κ-Co₃AlC / DFT (PBEsol) / near-Fermi-level density of states (DOS, window half-width ≈ 0.2 eV) 0.520 states/eV per atom
AlIn2Se2O2 [C2/m] / DFT (r2SCAN) / near-Fermi-level density of states (DOS, window half-width ≈ 0.2 eV) 0.258 states/eV per atom
infinite-layer LaNiO₂, -0.8% biaxial strain in the (001) plane / DFT (PBEsol) / near-Fermi-level density of states (DOS, window half-width ≈ 0.2 eV) 0.315 states/eV per atom / Fermi velocity averaged over the Fermi surface 4.931 10⁵ m/s / maximum atom-resolved spin moment 0.090 Bohr magnetons / ΔE vs. the undeformed cell 2.318 meV/atom / half-trace of the in-plane stress tensor (compression negative) -3.443 GPa / degree of spin polarisation around EF -6.86 %
VGa [Cmcm, No. 63] / DFT-LDA / near-Fermi-level density of states (DOS, window half-width ≈ 0.2 eV) 0.586 states/eV per atom / Fermi velocity averaged over the Fermi surface 2.915 10⁵ m/s
TaV₂SiC₄ [P3m1, No. 156], +1% biaxial strain in the (10-10) plane / DFT (PBEsol) / near-Fermi-level density of states (DOS, window half-width ≈ 0.2 eV) 0.618 states/eV per atom / ΔE vs. the undeformed cell 2.653 meV/atom / half-trace of the in-plane stress tensor (compression negative) 3.598 GPa
Al₃Au₄Zn [P4/mmm, No. 123] / PBEsol+D3(BJ) / near-Fermi-level density of states (DOS, window half-width ≈ 0.2 eV) 0.251 states/eV per atom
Zr₃Te [Pm3̄m, No. 221] / HISS / near-Fermi-level density of states (DOS, window half-width ≈ 0.2 eV) 0.887 states/eV per atom
Si₂GeGa [Cm, No. 8] / LAK / near-Fermi-level density of states (DOS, window half-width ≈ 0.2 eV) 0.221 states/eV per atom
PdSnTe₄ [C2/m, No. 12] / r2SCAN+D3(BJ) / near-Fermi-level density of states (DOS, window half-width ≈ 0.2 eV) 0.189 states/eV per atom
CaNi₃ZnAl [P2/m, No. 10], -1.5% uniaxial strain along [100] / BEEF-vdW / near-Fermi-level density of states (DOS, window half-width ≈ 0.2 eV) 0.561 states/eV per atom / ΔE vs. the undeformed cell 1.365 meV/atom / σ (uniaxial, tension positive) -1.901 GPa
HgScAu₂Si₂ [P6̄m2, No. 187] / DFT (r2SCAN) / near-Fermi-level density of states (DOS, window half-width ≈ 0.2 eV) 0.299 states/eV per atom
MoRu₂ [C2/c, No. 15] / SOGGA / near-Fermi-level density of states (DOS, window half-width ≈ 0.2 eV) 0.814 states/eV per atom
ZrNbSn2Sb2 [P4mm] / rev-vdW-DF2 / near-Fermi-level density of states (DOS, window half-width ≈ 0.2 eV) 0.336 states/eV per atom
RuCu₈ [I4/mmm, No. 139], at 12 GPa / DFT (r2SCAN) / near-Fermi-level density of states (DOS, window half-width ≈ 0.2 eV) 0.599 states/eV per atom
Pb₂Si₃Ge₅ [R3m, No. 160] / MS2 / near-Fermi-level density of states (DOS, window half-width ≈ 0.2 eV) 0.119 states/eV per atom
ZrIr2Ga [I4/mmm], on the lattice of TiIr2Ga / LAK / near-Fermi-level density of states (DOS, window half-width ≈ 0.2 eV) 0.198 states/eV per atom / Fermi velocity averaged over the Fermi surface 9.403 10⁵ m/s